First-principles data

crystal  space group  case  theory  result
SbS2  P21  on the lattice of AsS2  DD-RSH-CAM+SOC  computed band-gap energy 1.4 eV
SrAu2AgGe  Imm2  -  HSE  ΔH_f -0.4 eV per atom
ScLa2  C2/c  -  HSE  D(E) averaged from about 0.2 eV below to about 0.2 eV above E_F 1.381 states/eV per atom
BaInSiH  P3m1  -  PET-OMAD-S (machine-learned potential)  volume per atom 22 Å³/atom